Calculated properties

According to PBE+D3(BJ), BiAgPCl (space group Pmn2_1) (ε = +1.5% along [100], all other strain components zero) has a mean nearest-neighbor separation of 2.559 Å, a minimum first-shell distance around Bi of 2.726 Å and a maximum distance from Bi to its first-shell neighbors of 3.232 Å.

According to PBE, WO2Se (space group P4/mmm) (constrained to the WO2S lattice) has a mean nearest-neighbor separation of 2.028 Å and a mean Se-site bond distance (CN = 2) of 2.384 Å.

At the rev-vdW-DF2 level, GeSb2Te4 (space group R3m) ([1-100]–[11-20] shear strain: +1.8%) shows a mean nearest-neighbor separation of 2.983 Å, a minimum first-shell distance around Sb of 3.002 Å and a maximum distance from Sb to its first-shell neighbors of 3.214 Å.

At the PBE level, SnHf2Sr3O9 (space group P4/mmm) ([110]–[001] shear strain: +1.8%) shows a mean nearest-neighbor separation of 2.226 Å, a minimum first-shell distance around O of 2.045 Å and a maximum distance from O to its first-shell neighbors of 2.068 Å.

At the PBE level, a sheet of WSSe shows a mean nearest-neighbor separation of 2.466 Å, a distance between the outermost atomic planes of 3.252 Å, an a-axis lattice constant of 3.253 Å and a mean W-site bond distance (CN = 6) of 2.485 Å.

At the PBEsol level, Sn2AgAu2 (space group P3m1) (constrained to the Pd2AgSn2 lattice) shows a mean nearest-neighbor separation of 2.651 Å and a mean Au-site bond distance (CN = 11) of 2.882 Å.

According to PBE, PtAg3 (space group Pm-3m) has a mean nearest-neighbor separation of 2.890 Å, an a-axis lattice constant of 4.087 Å and a mean Ag-site bond distance (CN = 12) of 2.890 Å.

At the r²SCAN+D3(BJ) level, Zn2PBr (space group P3m1) (constrained to the Zn2PCl lattice) shows a mean nearest-neighbor separation of 2.328 Å and a mean Br-site bond distance (CN = 3) of 2.599 Å.

At the PBEsol level, HfTa2NbN4 (space group P-6m2) (+3.6% biaxial strain in the (0001) plane, other dimensions held) shows a mean nearest-neighbor separation of 2.243 Å, a minimum first-shell distance around N of 2.223 Å and a maximum distance from N to its first-shell neighbors of 2.287 Å.

At the PBE level, Nb3W3C5 (space group Cm) (+2.4% uniaxial strain along [100], other dimensions held) shows a mean nearest-neighbor separation of 2.122 Å, a minimum first-shell distance around W of 2.057 Å and a maximum distance from W to its first-shell neighbors of 2.253 Å.

According to PBE, NaPd2 (space group P6_3/mmc) (+2.4% (0001) biaxial strain, out-of-plane dimension fixed) has a mean nearest-neighbor separation of 2.864 Å, a minimum first-shell distance around Pd of 2.694 Å and a maximum distance from Pd to its first-shell neighbors of 2.776 Å.

At the r2SCAN level, AlTi4C2As (space group P-6m2) (ε = +3% along [1-100], all other strain components zero) shows a mean nearest-neighbor separation of 2.300 Å, a minimum first-shell distance around Ti of 2.139 Å and a maximum distance from Ti to its first-shell neighbors of 2.189 Å.